DFT results

According to harmonic transition-state theory on RPBE//rev-vdW-DF2, the dissociation of adsorbed CH3C(CH)CHC(CH3)CH2O into adsorbed CH3C(C)CHC(CH3)CH2O and H on Ru(0001) has a 200 °C forward rate constant, log10(k/s⁻¹) of 11.6, a 300 °C forward rate constant, log10(k/s⁻¹) of 11.9, a 400 °C forward rate constant, log10(k/s⁻¹) of 12.1 and a base-10 logarithm of the per-site reverse rate constant in s⁻¹ at 300 °C and unit coverages of 7.8. At the harmonic transition-state theory on rev-vdW-DF2 level, the reaction Mo(EtCp)2* + O* → Mo(EtCp)* + cyclo[C(CH2CH3)(O)CHCHCHCH]* on Mo(110) (remark: this method missed its lab check on barriers; the saddle is only one stage's, and another may be higher; a lower path, on which other bonds change too, may exist; DFT didn't follow the whole path) shows a log10 of the forward reaction rate per site in s⁻¹ at unit coverages and 200 °C of -19.6, a log10 of the forward reaction rate per site in s⁻¹ at unit coverages and 300 °C of -14.0, a log10 of the forward reaction rate per site in s⁻¹ at unit coverages and 400 °C of -10.1 and a base-10 logarithm of the per-site reverse rate constant in s⁻¹ at 300 °C and unit coverages of 0.4. According to harmonic transition-state theory on RPBE//rev-vdW-DF2, CH3CH(CH3)NCH2(ads) → CH3CH(CH3)NCH(ads) + H(ads) on NiAl(110) with mixed Al/Ni termination has a 200 °C forward rate constant, log10(k/s⁻¹) of 8.8, a 300 °C forward rate constant, log10(k/s⁻¹) of 9.6, a 400 °C forward rate constant, log10(k/s⁻¹) of 10.1, a base-10 logarithm of the per-site reverse rate constant in s⁻¹ at 300 °C and unit coverages of 7.5 and a base-10 logarithm of the reactive sticking coefficient at 300 °C of -9.1. According to harmonic transition-state theory on RPBE//rev-vdW-DF2, the dissociation of adsorbed AlH3 into adsorbed AlH2 and H on Rh(111) has a 200 °C forward rate constant, log10(k/s⁻¹) of 12.9, a 300 °C forward rate constant, log10(k/s⁻¹) of 13.0, a 400 °C forward rate constant, log10(k/s⁻¹) of 13.1 and a base-10 logarithm of the reactive sticking coefficient at 300 °C of 0.0. At the harmonic transition-state theory on optB88-vdW//rev-vdW-DF2 level, the dissociation of adsorbed SiH2F2 into adsorbed SiHF2 and H on Ir(211) (remark: the same calculation in rev-vdW-DF2 missed its lab check on barriers; it probably has a faster way to split; the saddle is mainly another motion than the bond's breaking) shows a 200 °C forward rate constant, log10(k/s⁻¹) of 11.6, a 300 °C forward rate constant, log10(k/s⁻¹) of 11.7, a 400 °C forward rate constant, log10(k/s⁻¹) of 11.8, a base-10 logarithm of the per-site reverse rate constant in s⁻¹ at 300 °C and unit coverages of -3.0 and a base-10 logarithm of the reactive sticking coefficient at 300 °C of -0.5. At the harmonic transition-state theory on rev-vdW-DF2 level, the reaction CH2NH2* → CHNH2* + H* on Si-terminated C49-TiSi2(021) (axes a < c < b) (remark: this method missed its lab check on barriers) shows a 200 °C forward rate constant, log10(k/s⁻¹) of 0.7, a 300 °C forward rate constant, log10(k/s⁻¹) of 2.8, a 400 °C forward rate constant, log10(k/s⁻¹) of 4.4 and a base-10 logarithm of the per-site reverse rate constant in s⁻¹ at 300 °C and unit coverages of 5.7. According to harmonic transition-state theory on rev-vdW-DF2, SiCl2SiCl3* → SiCl3* + SiCl2* on hex. MoSi2(10-11) (Si-term.) (remark: this method missed its lab check on barriers) has a 200 °C forward rate constant, log10(k/s⁻¹) of 8.9, a 300 °C forward rate constant, log10(k/s⁻¹) of 9.6, a 400 °C forward rate constant, log10(k/s⁻¹) of 10.0 and a base-10 logarithm of the per-site reverse rate constant in s⁻¹ at 300 °C and unit coverages of 3.0. According to harmonic transition-state theory on rev-vdW-DF2, the reaction Al(CH3O)* → Al* + CH3O* on Al-terminated Al3Ta(110) (remark: this method missed its lab check on barriers; no saddle, as the path falls straight to the products) has a 200 °C forward rate constant, log10(k/s⁻¹) of 10.2, a 300 °C forward rate constant, log10(k/s⁻¹) of 10.7, a 400 °C forward rate constant, log10(k/s⁻¹) of 11.0 and a base-10 logarithm of the per-site reverse rate constant in s⁻¹ at 300 °C and unit coverages of 7.5. According to harmonic transition-state theory on optB88-vdW//rev-vdW-DF2, CH3C(N)NC(CH2)CH2O* + O* -> CH3C(N)NC(CH2)CHO* + OH* on Cu (111) (remark: the same calculation in rev-vdW-DF2 missed its lab check on barriers) has a log10 of the forward reaction rate per site in s⁻¹ at unit coverages and 200 °C of 2.3, a log10 of the forward reaction rate per site in s⁻¹ at unit coverages and 300 °C of 4.2, a log10 of the forward reaction rate per site in s⁻¹ at unit coverages and 400 °C of 5.5 and a base-10 logarithm of the per-site reverse rate constant in s⁻¹ at 300 °C and unit coverages of 2.5.